Computed values

Sr3IrAu (C2/m) by r²SCAN → cell volume per atom 33.4 Å^3/atom
lanthanum zinc silicide (La8Zn2Si) (C2/m) by r²SCAN → stiffness matrix element C44 21.9 GPa, stiffness matrix element C55 6.8 GPa, stiffness matrix element C66 14.4 GPa, stiffness matrix element C15 -3.4 GPa, stiffness matrix element C25 -2.8 GPa, stiffness matrix element C35 0.9 GPa